{"compound": "hexagonal intermetallic Zr2VAl3", "space_group": "P63/mmc", "method": "DFT-r2SCAN", "lowest optical vibration at Γ [cm⁻¹]": 120, "highest vibration at Γ, without the longitudinal shift [cm⁻¹]": 452}
{"compound": "tetragonal intermetallic LuCo2Zn4", "space_group": "I4/mmm", "method": "DFT-r2SCAN", "lowest optical vibration at Γ [cm⁻¹]": 84, "highest vibration at Γ, without the longitudinal shift [cm⁻¹]": 265}